Calculated properties

DFT (r2SCAN) gives MnCr$_3$Sr$_2$O$_8$ in P2$_1$ a computed E$_g$ sampled on the k-grid (possibly larger than the full-zone gap, set to 0 when less than 0.1 eV) of 0.83 eV.
DFT-PBE predicts that Co$_2$Pr$_5$Sb in I4/mcm (remark: 4f levels left out) has a computed E$_g$ sampled on the k-grid (possibly larger than the full-zone gap, set to 0 when less than 0.1 eV) of 0.00 eV.
DFT-PBE predicts that HfV2Au4Si4 in Immm has a computed E$_g$ sampled on the k-grid (possibly larger than the full-zone gap, set to 0 when less than 0.1 eV) of 0.00 eV.
DFT (r2SCAN) predicts that CrTi$_3$Ag$_3$O$_8$ in R-3m has a computed E$_g$ sampled on the k-grid (possibly larger than the full-zone gap, set to 0 when less than 0.1 eV) of 0.19 eV.
DFT (r2SCAN) predicts that Ca4MoCr3O12 in P1 has a computed E$_g$ sampled on the k-grid (possibly larger than the full-zone gap, set to 0 when less than 0.1 eV) of 0.18 eV.
DFT-PBE predicts that SmNiCd4 in Cmcm (remark: 4f levels left out) has a computed E$_g$ sampled on the k-grid (possibly larger than the full-zone gap, set to 0 when less than 0.1 eV) of 0.00 eV.
DFT-PBE gives NiErAs in P6$_3$/mmc (remark: 4f levels left out) a computed E$_g$ sampled on the k-grid (possibly larger than the full-zone gap, set to 0 when less than 0.1 eV) of 0.00 eV.
DFT (r2SCAN) gives FeAgF$_4$ in P2$_1$/c a computed E$_g$ sampled on the k-grid (possibly larger than the full-zone gap, set to 0 when less than 0.1 eV) of 1.09 eV.
DFT (r2SCAN) predicts that Sr5V2Mn3O15 in P1 has a computed E$_g$ sampled on the k-grid (possibly larger than the full-zone gap, set to 0 when less than 0.1 eV) of 0.16 eV.
PBE+U predicts that TaFePb$_2$O$_6$ in Fm-3m has a computed E$_g$ sampled on the k-grid (possibly larger than the full-zone gap, set to 0 when less than 0.1 eV) of 2.53 eV.
DFT (r2SCAN) predicts that CrRbCs$_2$O$_3$ in P2$_1$/c has a computed E$_g$ sampled on the k-grid (possibly larger than the full-zone gap, set to 0 when less than 0.1 eV) of 0.70 eV.
DFT (r2SCAN) predicts that CrPbTlF$_6$ in P-31c has a computed E$_g$ sampled on the k-grid (possibly larger than the full-zone gap, set to 0 when less than 0.1 eV) of 2.77 eV.
DFT (r2SCAN) predicts that Ni$_3$LiF$_7$ in C2/c has a computed E$_g$ sampled on the k-grid (possibly larger than the full-zone gap, set to 0 when less than 0.1 eV) of 1.07 eV.
PBE+U predicts that GdGaAl4 in P6322 has a computed E$_g$ sampled on the k-grid (possibly larger than the full-zone gap, set to 0 when less than 0.1 eV) of 0.00 eV.
DFT (r2SCAN) predicts that Na3Cr4Co5O16 in P1 has a computed E$_g$ sampled on the k-grid (possibly larger than the full-zone gap, set to 0 when less than 0.1 eV) of 0.00 eV.
PBE+U predicts that CrCuNa$_2$F$_6$ in Pnnm has a computed E$_g$ sampled on the k-grid (possibly larger than the full-zone gap, set to 0 when less than 0.1 eV) of 1.39 eV.
DFT (r2SCAN) predicts that pyrochlore Mn$_2$Tm$_2$O$_7$ (remark: 4f levels left out) has a computed E$_g$ sampled on the k-grid (possibly larger than the full-zone gap, set to 0 when less than 0.1 eV) of 1.62 eV.
DFT-PBE gives Tm3Ni3Pb4 in I-43d (remark: 4f levels left out) a computed E$_g$ sampled on the k-grid (possibly larger than the full-zone gap, set to 0 when less than 0.1 eV) of 0.00 eV.
DFT (r2SCAN) gives Mn$_3$ScB$_4$O$_{12}$ in R32 a computed E$_g$ sampled on the k-grid (possibly larger than the full-zone gap, set to 0 when less than 0.1 eV) of 0.00 eV.
DFT (r2SCAN) gives VSrBa$_2$O$_5$ in I4/mcm a computed E$_g$ sampled on the k-grid (possibly larger than the full-zone gap, set to 0 when less than 0.1 eV) of 0.31 eV.
DFT (r2SCAN) gives NbMnBi$_3$O$_9$ in P2$_1$ a computed E$_g$ sampled on the k-grid (possibly larger than the full-zone gap, set to 0 when less than 0.1 eV) of 1.23 eV.
DFT (r2SCAN) gives Mn2Sb2Fe2O9 in P21/c a computed E$_g$ sampled on the k-grid (possibly larger than the full-zone gap, set to 0 when less than 0.1 eV) of 0.82 eV.
PBE+U predicts that Gd3Ni2CuPb12 in P-62m has a computed E$_g$ sampled on the k-grid (possibly larger than the full-zone gap, set to 0 when less than 0.1 eV) of 0.00 eV.
DFT-PBE gives Mn$_8$La$_6$Mg$_{15}$C in Fm-3m a computed E$_g$ sampled on the k-grid (possibly larger than the full-zone gap, set to 0 when less than 0.1 eV) of 0.00 eV.
PBE+U gives VZnNaF$_6$ in P4$_2$nm a computed E$_g$ sampled on the k-grid (possibly larger than the full-zone gap, set to 0 when less than 0.1 eV) of 2.59 eV.
DFT (r2SCAN) gives V6PbO15 in Cm a computed E$_g$ sampled on the k-grid (possibly larger than the full-zone gap, set to 0 when less than 0.1 eV) of 0.00 eV.
DFT (r2SCAN) gives W$_5$VCs$_2$O$_{18}$ in Cmmm a computed E$_g$ sampled on the k-grid (possibly larger than the full-zone gap, set to 0 when less than 0.1 eV) of 0.00 eV.
DFT-PBE predicts that InCo$_2$Sm$_2$ in Pbam (remark: 4f levels left out) has a computed E$_g$ sampled on the k-grid (possibly larger than the full-zone gap, set to 0 when less than 0.1 eV) of 0.00 eV.
DFT (r2SCAN) predicts that FeK$_2$Si$_2$O$_6$ in C222$_1$ has a computed E$_g$ sampled on the k-grid (possibly larger than the full-zone gap, set to 0 when less than 0.1 eV) of 1.03 eV.
DFT (r2SCAN) gives MnCuLiO$_2$ in Pnma a computed E$_g$ sampled on the k-grid (possibly larger than the full-zone gap, set to 0 when less than 0.1 eV) of 0.00 eV.
DFT-PBE gives Cd$_8$Ni$_2$NdTb in Cmmm (remark: 4f levels left out) a computed E$_g$ sampled on the k-grid (possibly larger than the full-zone gap, set to 0 when less than 0.1 eV) of 0.00 eV.
PBE+U predicts that CrCu$_2$P$_2$O$_8$ in P-1 has a computed E$_g$ sampled on the k-grid (possibly larger than the full-zone gap, set to 0 when less than 0.1 eV) of 0.50 eV.